Simulation summary

1. Al<sub>6</sub>In<sub>2</sub>AsPSb<sub>6</sub> in Cm: HSE06 mixing energy relative to InAl<sub>3</sub>AsSb<sub>3</sub> and InAl<sub>3</sub>PSb<sub>3</sub> in the Pm structure 0.157 meV atom⁻¹